DFT results

SevenNet-l3i5 (machine-learned potential) gives Ca3GaAl2Sb (Imm2) (remark: without LO-TO splitting) a top optical phonon of 347 cm⁻¹.

SevenNet-l3i5 (machine-learned potential) gives a neutral vacant In site (6-fold site) in BaSrIn2O5 (Cc) (36-atom supercell, referenced to the pure elements) a defect formation energy of 6.7 eV.

DFT-r2SCAN predicts that Sn substituting for Al in V2AlC MAX phase (P63/mmc) (1 in 8) has a substitution energy of 0.8 eV.

DFT-r2SCAN gives Ge substituting for Ga in ordered In0.5Ga0.5N (R3m) (1-in-7 replacement) a substitution energy of 1.4 eV.